First-principles data

Formula; System; Theory; Remark; ¹⁷O quadrupole coupling constant (C_Q) [MHz]; Quadrupolar asymmetry
amorphous indium gallium oxide with an atomic In:Ga ratio of 1:5; "O atom (bonded to 3 Ga; 3.19 Å from the defect) at an O vacancy with two H 4.0 and 5.8 Å away (charge +2; as one H on metal and a hydroxyl; the missing O was bonded to 3 Ga; the metals nearest to the vacant site are Ga at 2.1 Å, Ga at 2.2 Å, Ga at 2.6 Å, Ga at 2.8 Å and Ga at 3.0 Å)"; r²SCAN; "such values missed their lab check; a learned potential made the glass; includes a lasting rearrangement of the glass"; 6.46; 0.11